Calculated properties

LaLuAl2O6 (No. 121) by PBEsol (remark: doubtful) -> avg. NN distance at the Lu site (4 neighbors) 2.277 Å
BaLuO2I (No. 63) by PBEsol (remark: doubtful) -> avg. NN distance at the Lu site (4 neighbors) 2.130 Å
LuCN (C2/m) by r²SCAN -> avg. NN distance at the Lu site (4 neighbors) 2.291 Å